Calculations on the band of the torsion of OH bonded to Hf (mixed with the Hf-O stretch of OH bonded to Hf; one mode per cell) at the reacting site before the step O-H* + InMe3 → O-InMe2* + CH4 on hydroxylated monoclinic HfO2(-111), with 2.3 terminal OH and 2.3 bridging OH per nm² (1.3 nm² cell) with PBEsol (remark: not checked against measurements; rough, from few k-points) yield a per-cell infrared absorption intensity summed over x and y in the surface plane of 45 km/mol.
With r2SCAN+rVV10, we obtain for the band of the C-H stretch of CH bonded to three Si (one mode per cell) at the reacting site before the step Cl* + H* → HCl(g) (at neighbouring atoms of two dimers in one row (Si-Cl and C-H)) on otherwise clean Si(001)-(2×1) surface (cell area 2.4 nm²) (remark: not checked against measurements) an IIR per cell (E ⊥ surface) of 0.2 km/mol.
Calculations on the band of the bend of SH bonded to Ge (the higher in wavenumber of 2 such; one mode per cell) at the reacting site before the step S-H* + SiMe3(NMe2) → S-SiMe3* + HNMe2 on SH/H-terminated Ge(100)-(2×1) (one of each per dimer, all SH on the same side of the dimer row) (cell area 1.3 nm²) with PBEsol (remark: not checked against measurements) yield an IIR per cell (E ⊥ surface) of 0.5 km/mol.
With PBEsol, we obtain for the band of the Al-O stretch of OH bonded to Al (mixed with the bend of OH bonded to Al; 3 modes per cell) at the reacting site before the step O-H* + Hf(NMe2)4 → O-Hf(NMe2)3* + HNMe2 on AlN(10-10), with one OH on each top Al and one H on each top N (0.9 nm² cell) (remark: not checked against measurements) an IIR per cell (E ⊥ surface) of 150 km/mol.
With PBEsol, we obtain for the band of the N-H stretch of weakly hydrogen-bonded NH bonded to Hf and Si (one mode per cell) at the reacting site after the step N-H* + Hf(NMe2)4 → N-Hf(NMe2)3* + HNMe2 on β-Si3N4(10-10) with surface densities of 4.5 nm⁻² for NH2 and 4.5 nm⁻² for NH (cell area 1.3 nm²) (remark: not checked against measurements; the product may have lower forms; rough, from few k-points) a per-cell infrared absorption intensity summed over x and y in the surface plane of 110 km/mol.
With PBEsol, we obtain for the band of the Hf-O stretch of OH bonded to Hf (the lower in wavenumber of 2 such; one mode per cell) at the reacting site after the step O-HfCl2(OH)* + H2O → O-HfCl(OH)2* + HCl (earlier: HfCl4 binds at O-H and loses Cl as HCl, then H2O replaces the grafted group's Cl with OH, releasing HCl) on α-cristobalite SiO2(101) with a single-silanol density of 4.9 nm⁻² (cell area 1.6 nm²) (remark: not checked against measurements; the product may have lower forms) an IIR per cell (E ⊥ surface) of 0.9 km/mol.
With rev-vdW-DF2, we obtain for the band of the bend of CH bonded to two C and Ru (the 6th highest in wavenumber of 6 such; 3 modes per cell) at the reacting site after the step RuCp2 → Ru(C5H5)* + C5H5* on bare Ta(110) (1.2 nm² cell) (remark: not checked against measurements; the product may have lower forms) an IIR per cell (E ⊥ surface) of 57 km/mol.
Calculations on the band of the bend of OH bonded to Ga and Si (the lower in wavenumber of 2 such; one mode per cell) at the reacting site after the step O-SiH2(NHtBu)* + H2O → O-SiH2(OH)* + tBuNH2 (earlier: SiH2(NHtBu)2 binds at O-H and loses NHtBu as tBuNH2) on OH-terminated amorphous InGaZnO4 (6.9 OH nm⁻²) (cell area 1.2 nm²) with PBEsol (remark: not checked against measurements; one small patch, and a learned potential made the glass; the product may have lower forms; less sure, as it couples to atoms that were held; rough, from few k-points) yield a per-cell infrared absorption intensity summed over x and y in the surface plane of 160 km/mol.
With r2SCAN+rVV10, we obtain for the band of the symmetric C-H stretch of CH3 bonded to N (one mode per cell) at the reacting site after the step SiMe3(NMe2) → SiMe3* + NMe2* on O/Mo(110) (2×1), 0.5 ML in threefold hollow sites (cell area 1.1 nm²) (remark: not checked against measurements; the product may have lower forms) an IIR per cell (E ⊥ surface) of 5.8 km/mol.
With r2SCAN+rVV10, we obtain for the band of the antisymmetric C-H stretch of CH2 bonded to C and Ir (one mode per cell) at the reacting site after the step Ru(EtCp)2 → C14H17Ru* + H* (Ru(EtCp)2 dissociates at a C-H bond of an ethyl's CH3) on Ir(111), with a quarter layer of O in fcc hollows (2×2) (1.0 nm² cell) (remark: not checked against measurements; the product may have lower forms) an IIR per cell (E ⊥ surface) of 1.9 km/mol.
With rev-vdW-DF2, we obtain for the band of the rock of CH3 bonded to N (mixed with the antisymmetric N-C stretch of CH3 bonded to N; the 2nd highest in wavenumber of 3 such; 2 modes per cell) at the reacting site after the step SiMe3(NMe2) → SiMe3* + NMe2* on Ru(0001), with a quarter layer of O in hcp hollows (2×2) (1.0 nm² cell) (remark: not checked against measurements; the product may have lower forms) an IIR per cell (E ⊥ surface) of 0.6 km/mol.
Calculations on the band of the C-O stretch of CO bonded to Ni and Rh (2 modes per cell) at the reacting site after the step Ni(CO)4 → Ni(CO)3* + CO* on bare Rh(111) surface (cell area 1.0 nm²) with r2SCAN+rVV10 (remark: not checked against measurements; the product may have lower forms) yield an IIR per cell (E ⊥ surface) of 92 km/mol.